compound & space group & method & result \\
\hline
Mn$_2$TaAl & P4/mmm, no. 123 & DFT-r2SCAN & electrons per atom (filled shells, Mn 3d) 5.7; band centre from the Fermi level (filled shells, Mn 3d) -2.57 eV; electrons per atom (filled shells, Ta 5d) 4.1; band centre from the Fermi level (filled shells, Ta 5d) -2.55 eV; electrons per atom (filled shells, Al 3p) 2.6; band centre from the Fermi level (filled shells, Al 3p) -3.42 eV \\
Cr$_4$OF$_{11}$ & P1, no. 1 & r2SCAN+U & electrons per atom (filled shells, Cr 3d) 3.8; band centre from the valence band top (filled shells, Cr 3d) -2.76 eV; electrons per atom (filled shells, O 2p) 4.6; band centre from the valence band top (filled shells, O 2p) -3.35 eV; electrons per atom (filled shells, F 2p) 5.6; band centre from the valence band top (filled shells, F 2p) -4.23 eV \\
Y$_6$TiBi$_2$ & P$\bar{6}$2m, no. 189 & r2SCAN+rVV10 & electrons per atom (filled shells, Bi 6p) 3.9; band centre from the Fermi level (filled shells, Bi 6p) -2.87 eV \\
C16H19BrO3S & P-1 & r2SCAN+rVV10 & electrons per atom (filled shells, C 2p) 2.8; band centre from the valence band top (filled shells, C 2p) -4.80 eV; electrons per atom (filled shells, H 1s) 0.7; band centre from the valence band top (filled shells, H 1s) -5.03 eV; electrons per atom (filled shells, O 2p) 4.5; band centre from the valence band top (filled shells, O 2p) -4.13 eV \\
Hf$_4$NiGe$_4$ & C2/m, no. 12 & DFT-r2SCAN & electrons per atom (filled shells, Hf 5d) 3.2; band centre from the Fermi level (filled shells, Hf 5d) -2.55 eV; electrons per atom (filled shells, Ni 3d) 8.8; band centre from the Fermi level (filled shells, Ni 3d) -2.27 eV; electrons per atom (filled shells, Ge 4s) 1.3; band centre from the Fermi level (filled shells, Ge 4s) -9.74 eV \\
spiroffite-type Co$_2$Te$_3$O$_8$ & - & r2SCAN+U & electrons per atom (filled shells, O 2p) 5.1; band centre from the valence band top (filled shells, O 2p) -3.34 eV \\
AlBiHf2Pd2 & I-42d & DFT-r2SCAN & electrons per atom (filled shells, Bi 6s) 1.6; band centre from the valence band top (filled shells, Bi 6s) -11.76 eV; electrons per atom (filled shells, Bi 6p) 3.6; band centre from the valence band top (filled shells, Bi 6p) -3.43 eV \\
Eu$_5$Ge$_3$ & I4/mcm, no. 140 & DFT-r2SCAN & electrons per atom (filled shells, Ge 4p) 3.0; band centre from the Fermi level (filled shells, Ge 4p) -1.54 eV \\
Ca$_2$Pd$_3$Al$_9$ & Cmcm, no. 63 & DFT-r2SCAN & electrons per atom (filled shells, Pd 4d) 9.3; band centre from the Fermi level (filled shells, Pd 4d) -4.38 eV; electrons per atom (filled shells, Al 3p) 2.3; band centre from the Fermi level (filled shells, Al 3p) -3.48 eV \\
La$_3$Ga$_2$Si$_3$ & Cmcm, no. 63 & DFT-r2SCAN & electrons per atom (filled shells, Ga 4p) 2.2; band centre from the Fermi level (filled shells, Ga 4p) -3.12 eV; electrons per atom (filled shells, Si 3p) 2.8; band centre from the Fermi level (filled shells, Si 3p) -2.99 eV \\
Ca$_2$Au$_5$Si$_2$ & P4/mmm, no. 123 & DFT-r2SCAN & electrons per atom (filled shells, Au 5d) 9.7; band centre from the Fermi level (filled shells, Au 5d) -5.17 eV; electrons per atom (filled shells, Si 3p) 3.3; band centre from the Fermi level (filled shells, Si 3p) -4.21 eV \\
Hf$_3$Ti$_3$NiSb$_2$ & P$\bar{6}$2m, no. 189 & DFT-r2SCAN & electrons per atom (filled shells, Hf 5d) 3.2; band centre from the Fermi level (filled shells, Hf 5d) -2.17 eV; electrons per atom (filled shells, Ti 3d) 3.0; band centre from the Fermi level (filled shells, Ti 3d) -1.49 eV; electrons per atom (filled shells, Ni 3d) 8.7; band centre from the Fermi level (filled shells, Ni 3d) -2.96 eV \\
cubic inverse perovskite Sr$_3$GeO & - & r2SCAN+rVV10 & electrons per atom (filled shells, Ge 4s) 1.7; band centre from the valence band top (filled shells, Ge 4s) -7.57 eV; electrons per atom (filled shells, Ge 4p) 4.4; band centre from the valence band top (filled shells, Ge 4p) -1.41 eV; electrons per atom (filled shells, O 2p) 5.4; band centre from the valence band top (filled shells, O 2p) -4.72 eV \\
TiCoNiPt & Pmmm & DFT-r2SCAN & electrons per atom (filled shells, Ti 3d) 2.9; band centre from the Fermi level (filled shells, Ti 3d) -2.99 eV; electrons per atom (filled shells, Co 3d) 7.9; band centre from the Fermi level (filled shells, Co 3d) -2.19 eV; electrons per atom (filled shells, Ni 3d) 8.8; band centre from the Fermi level (filled shells, Ni 3d) -2.31 eV \\
VCoAs & Pnma, no. 62 & DFT-r2SCAN & electrons per atom (filled shells, V 3d) 4.0; band centre from the valence band top (filled shells, V 3d) -1.86 eV; electrons per atom (filled shells, Co 3d) 8.0; band centre from the valence band top (filled shells, Co 3d) -2.05 eV; electrons per atom (filled shells, As 4s) 1.5; band centre from the valence band top (filled shells, As 4s) -12.76 eV \\
MgCu$_8$Ga$_3$ & P3m1, no. 156 & DFT-r2SCAN & electrons per atom (filled shells, Cu 3d) 9.8; band centre from the Fermi level (filled shells, Cu 3d) -3.18 eV; electrons per atom (filled shells, Ga 4s) 1.3; band centre from the Fermi level (filled shells, Ga 4s) -6.35 eV; electrons per atom (filled shells, Ga 4p) 2.7; band centre from the Fermi level (filled shells, Ga 4p) -3.75 eV \\
Sr$_2$MnZn$_3$Ge$_4$ & P$\bar{4}$m2, no. 115 & DFT-r2SCAN & electrons per atom (filled shells, Ge 4p) 3.8; band centre from the Fermi level (filled shells, Ge 4p) -2.87 eV \\
BaPdThSe$_3$ & Cmcm, no. 63 & r2SCAN+rVV10 & electrons per atom (filled shells, Ba 5p) 6.0; band centre from the valence band top (filled shells, Ba 5p) -13.39 eV; electrons per atom (filled shells, Pd 4d) 9.3; band centre from the valence band top (filled shells, Pd 4d) -2.11 eV; electrons per atom (filled shells, Th 6d) 2.4; electrons per atom (filled shells, Th 5f) 0.6 \\
NpMn$_2$Si$_2$ & I4/mmm, no. 139 & DFT-r2SCAN & electrons per atom (filled shells, Np 6d) 2.7; band centre from the Fermi level (filled shells, Np 6d) -2.92 eV; electrons per atom (filled shells, Np 5f) 4.1; band centre from the Fermi level (filled shells, Np 5f) -0.89 eV; electrons per atom (filled shells, Mn 3d) 5.7; band centre from the Fermi level (filled shells, Mn 3d) -2.78 eV \\
C$_{16}$H$_{13}$ClO$_2$S & P$\bar{1}$, no. 2 & r2SCAN+rVV10 & electrons per atom (filled shells, C 2p) 2.8; band centre from the valence band top (filled shells, C 2p) -5.02 eV; electrons per atom (filled shells, H 1s) 0.7; band centre from the valence band top (filled shells, H 1s) -5.80 eV; electrons per atom (filled shells, O 2p) 4.5; band centre from the valence band top (filled shells, O 2p) -4.28 eV \\
La$_4$SbAs$_2$ & Cmcm, no. 63 & r2SCAN+rVV10 & electrons per atom (filled shells, La 5d) 2.1; electrons per atom (filled shells, La 4f) 0.1; band centre from the Fermi level (filled shells, La 4f) -2.00 eV; electrons per atom (filled shells, Sb 5s) 1.5; band centre from the Fermi level (filled shells, Sb 5s) -9.21 eV; electrons per atom (filled shells, Sb 5p) 3.8 \\
C$_{12}$H$_8$O$_2$N$_4$ & C2/m, no. 12 & r2SCAN+rVV10 & electrons per atom (filled shells, N 2p) 3.2; band centre from the valence band top (filled shells, N 2p) -4.70 eV \\
Am$_6$VO$_{12}$ & R$\bar{3}$, no. 148 & DFT-r2SCAN & electrons per atom (filled shells, O 2p) 4.7; band centre from the Fermi level (filled shells, O 2p) -4.09 eV \\
MgAu$_8$Al$_2$ & P$\bar{1}$, no. 2 & DFT-r2SCAN & electrons per atom (filled shells, Au 5d) 9.7; band centre from the Fermi level (filled shells, Au 5d) -4.92 eV; electrons per atom (filled shells, Al 3p) 2.6; band centre from the Fermi level (filled shells, Al 3p) -4.35 eV \\